Calculated properties

Crystal; System; Theory; Remark; Initial-state contribution to the Ga 1s binding energy shift from the average over Ga atoms in the defect-free film [eV]; Ga 1s binding energy shift without final-state effects, relative to the same atom in the absence of the defect [eV]
InGaZnO4 with an amorphous structure; "Ga atom (bonded to 4 O; 3.36 Å from the defect) at interstitial H (charge -1; as H on metal; nearest metals Ga at 1.9 Å, In at 1.9 Å, Ga at 3.2 Å, Ga at 3.2 Å and Ga at 3.4 Å)"; DFT-r2SCAN; "not checked against measurements; a learned potential made the glass; usually not the lowest form at this charge; includes a lasting rearrangement of the glass; without the cell's charged background, about 0.2 eV higher per unit of positive charge; with the core hole its sign may differ"; -0.19; -0.02
Ga2O3 with an amorphous structure; "Ga atom (bonded to 4 O; 2.75 Å from the defect) at an O vacancy holding two H (charge +2; as one H on metal and a hydroxyl; the missing O was bonded to 3 Ga; nearest metals Ga at 1.8 Å, Ga at 1.8 Å, Ga at 2.6 Å, Ga at 3.1 Å and Ga at 3.5 Å)"; DFT-r2SCAN; "not checked against measurements; a learned potential made the glass; without the cell's charged background, about 0.2 eV higher per unit of positive charge; with the core hole its sign may differ"; 0.47; 0.28